We ran PBEsol on PdRh₂Zn₃ (P4/mmm, no. 123) (ε_biax = +1% in the (100) plane) and found that its density of states within about 0.2 eV of the Fermi level is 0.429 states/eV per atom, its energy relative to the unstrained cell is 1.688 meV/atom and its mean in-plane stress, positive in tension is 2.037 GPa. When CrB-type yttrium monosilicide (Cmcm, no. 63) (uniaxially strained by -3% along [010]) is calculated with WC, the density of states within about 0.2 eV of the Fermi level is 0.516 states/eV per atom, the mean Fermi velocity is 4.422 10⁵ m/s, the energy relative to the unstrained cell is 13.23 meV/atom and the uniaxial stress, positive in tension is -6.741 GPa. We ran HSE06 on HfPt₃ (Pm3̄m, no. 221) (using the TiPt₃ cell parameters) and found that its density of states within about 0.2 eV of the Fermi level is 0.044 states/eV per atom. When indium(I) selenide (In₂Se) (C2/m, no. 12) is calculated with HSE06 (remark: doubtful: this method may have relaxed the cell to another structure than the given one), the density of states within about 0.2 eV of the Fermi level is 0.175 states/eV per atom. When LaPt₂Y (Amm2, no. 38) (ε_biax = +1.6% in the (001) plane) is calculated with LDA, the density of states within about 0.2 eV of the Fermi level is 0.634 states/eV per atom, the mean Fermi velocity is 4.961 10⁵ m/s, the energy relative to the unstrained cell is 4.756 meV/atom and the mean in-plane stress, positive in tension is 2.205 GPa. When Cr₅Ti (C2/m, no. 12) (ε_biax = -1.6% in the (010) plane) is calculated with WC, the density of states within about 0.2 eV of the Fermi level is 0.642 states/eV per atom, the energy relative to the unstrained cell is 6.636 meV/atom and the mean in-plane stress, positive in tension is -5.730 GPa. When BaAl5 (P6/mmm) is calculated with r2SCAN, the density of states within about 0.2 eV of the Fermi level is 0.405 states/eV per atom, the Drude plasma energy (mean over directions) is 6.193 eV, the Drude plasma energy (in the basal plane) is 7.257 eV, the Drude plasma energy (along c) is 3.116 eV, the resistivity times mean free path, ρλ (mean over directions) is 12.24 10⁻¹⁶ Ω m² and the resistivity times mean free path, ρλ (in the basal plane) is 9.302 10⁻¹⁶ Ω m². When ordered YRh₂Al₀.₅Ga₁.₅ (Amm2, no. 38) is calculated with HSE06, the density of states within about 0.2 eV of the Fermi level is 0.397 states/eV per atom. We ran HSE12 on Mo₄Nb₃Ti₂ (P3̄m1, no. 164) (using the Nb₃W₂Mo₄ cell parameters) (remark: doubtful) and found that its density of states within about 0.2 eV of the Fermi level is 0.779 states/eV per atom. We ran vdW-DF3-opt1 on Ag₂CuMg (I4/mmm, no. 139) (ε_biax = +2.4% in the (110) plane) and found that its density of states within about 0.2 eV of the Fermi level is 0.297 states/eV per atom, its mean Fermi velocity is 12.10 10⁵ m/s and its mean in-plane stress, positive in tension is 3.600 GPa. When Pb₃S₂SnTe₂ (P3m1, no. 156) (at 6 gigapascals) is calculated with WC, the density of states within about 0.2 eV of the Fermi level is 0.372 states/eV per atom. When AlAsOSi (P4/nmm, no. 129) is calculated with r2SCAN, the density of states within about 0.2 eV of the Fermi level is 0.230 states/eV per atom. We ran WC+SOC on MgY3C (Pm-3m) and found that its density of states within about 0.2 eV of the Fermi level is 1.394 states/eV per atom. We ran r2SCAN on CuPt₄Ta₃ (Pmmm, no. 47) and found that its density of states within about 0.2 eV of the Fermi level is 0.547 states/eV per atom. When NbRh3 (Pm-3m) is calculated with AM05, the density of states within about 0.2 eV of the Fermi level is 0.556 states/eV per atom and the mean Fermi velocity is 5.324 10⁵ m/s. When Ag₂GeHgS₂Te₂ (Fmm2, no. 42) (using the Ag₂HgSnS₂Te₂ cell parameters) is calculated with LDA, the density of states within about 0.2 eV of the Fermi level is 0.118 states/eV per atom.